First-principles data

compound  symmetry  functional  result
C16H14S2  P-1  r2SCAN+rVV10  electrons per atom (filled shells, C 2p) 3.0; band centre from the valence band top (filled shells, C 2p) -4.81 eV; electrons per atom (filled shells, H 1s) 0.7; band centre from the valence band top (filled shells, H 1s) -6.54 eV; electrons per atom (filled shells, S 3p) 4.1; band centre from the valence band top (filled shells, S 3p) -3.05 eV
rhombohedral perovskite lanthanum gallate  -  r²SCAN  electrons per atom (filled shells, Ga 4p) 0.7; band centre from the valence band top (filled shells, Ga 4p) -3.48 eV; electrons per atom (filled shells, O 2p) 4.9; band centre from the valence band top (filled shells, O 2p) -1.80 eV